Simulation summary

With DFT-r2SCAN, we obtain for H at the (11-24)[1-100] symmetric tilt grain boundary in hcp Ru (substituting for Ru 1.0 Å from the boundary plane, one solute atom per 0.65 nm²) (remark: this method missed its lab check; the solute relaxes over 1 Å off that site) a segregation energy from an interstitial site in bulk Ru (negative if bound) of 0.97 eV.